Simulation summary

* enargite-type Cu3SbS4, Ta-for-Sb substitution (Ta(Sb)), 1-in-4 replacement: PBEsol substitution energy E_sub -2.28 eV
* Ti4Cu3Al [P4mm], Nb-for-Ti substitution (Nb(Ti)) (site 2 of 4), 1-in-16 replacement: HSE06 substitution energy E_sub 0.44 eV
* HfZr2Ti3N6 [P2/m], C-for-N substitution (C(N)) (next to 4 Ti and 2 Zr), 1-in-12 replacement: r2SCAN substitution energy E_sub 1.36 eV
* Zn6SeTe5 [Cm], Al substituting for Zn (site 3 of 6), 1 in 18: PET-MAD-S 1.6+D3(BJ) (machine-learned potential) substitution energy E_sub 0.15 eV
* Ir5Al [Cmmm], Ag-for-Ir substitution (Ag(Ir)) (site 1 of 3), 1-in-30 replacement: PET-OMat-S (machine-learned potential) substitution energy E_sub 1.12 eV
* D024 TiPd3, As-for-Ti substitution (As(Ti)) (site 2 of 2), 1-in-12 replacement: PBEsol substitution energy E_sub 1.90 eV
* InAl2P2As [P63mc], Si substituting for As, 1 in 8: LDA (remark: doubtful: it includes the strain energy of another functional's geometry) substitution energy E_sub 1.31 eV
* Ca3Pd9B2Sn [P-3m1], Cd substituting for Ca (12-fold site), 1 in 6: mBEEF (remark: doubtful: it includes the strain energy of another functional's geometry) substitution energy E_sub 1.17 eV